Computed values

Y2Cu in Pnma by PBEsol => average linear CTE at 300 K from full quasi-harmonic PBEsol calculations 12.3 10⁻⁶/K, degree of compensation of positive thermal expansion by NTE modes at T = 300 K, calculated with PBEsol 0.0 %